DFT results

1. first transition state in the aqueous cleavage of the Ti-N bond of Ti(OH)3-NHTi(OH)3 (a cluster model of the oxidised surface of a nitride of Ti) by two HF, 3 further explicit waters, etchant at 1 mol/L, its parts already together, a path on which the metal first binds the new group; at this point: Ti-F forms and H transfer: ωB97M-V/SMD//B3LYP-D4 Wiberg index of the scissile Ti–N bond to the leaving group 0.48, IAO atomic charge at the Ti centre 1.41 e, charge of the departing N atom in the intrinsic atomic orbital basis -0.93 e, Wiberg bond order of the Ti–F bond being formed 0.04
2. intermediate in the aqueous cleavage of the Ti-N bond of Ti(OH)3-NH2 (a cluster model of the oxidised surface of a nitride of Ti) by F⁻, 3 further explicit waters, etchant at 1 mol/L, a path on which the metal first binds the new group; at this point: with the bond whole and a new group other than water on the metal: ωB97M-V/SMD//B3LYP-D4 Wiberg index of the scissile Ti–N bond to the leaving group 0.34, IAO atomic charge at the Ti centre 1.42 e, charge of the departing N atom in the intrinsic atomic orbital basis -0.79 e, Wiberg bond order (WBO) of the new titanium–fluorine bond 0.54
3. second transition state in the aqueous cleavage of the Ti-N bond of Ti(OH)3-NHTi(OH)3 (a cluster model of the oxidised surface of a nitride of Ti) by HBr, 3 further explicit waters, etchant at 1 mol/L, its parts already together, a path on which the metal first binds the new group; at this point: Ti-N breaks: ωB97M-V/SMD//B3LYP-D4 Wiberg index of the scissile Ti–N bond to the leaving group 0.05, IAO atomic charge at the Ti centre 1.29 e, charge of the departing N atom in the intrinsic atomic orbital basis -0.91 e
4. the fourth transition state in the aqueous cleavage of the Ti-N bond of Ti(OH)3-NHTi(OH)3 (a cluster model of the oxidised surface of a nitride of Ti) by H2O2 (keeping its O-O bond), 3 further explicit waters, etchant at 1 mol/L, a path on which the metal first binds the new group; at this point: Ti-N breaks: ωB97M-V/SMD//B3LYP-D4 Wiberg index of the scissile Ti–N bond to the leaving group 0.08, IAO atomic charge at the Ti centre 1.46 e, charge of the departing N atom in the intrinsic atomic orbital basis -0.92 e
5. intermediate in the aqueous cleavage of the Ti-N bond of Ti(OH)3-NHTi(OH)3 (a cluster model of the oxidised surface of a nitride of Ti) by NH3, 3 further explicit waters, etchant at 1 mol/L, a path on which the metal first binds the new group; at this point: with the bond whole and a new group other than water on the metal: ωB97M-V/SMD//B3LYP-D4 Wiberg index of the scissile Ti–N bond to the leaving group 0.47, IAO atomic charge at the Ti centre 1.50 e, charge of the departing N atom in the intrinsic atomic orbital basis -0.94 e